Simulation summary

Within MACE-MPA-0 (machine-learned potential), RbGaO2 in I-42d (remark: without LO-TO splitting) is found to have a highest optical phonon frequency at Γ of 727 cm⁻¹.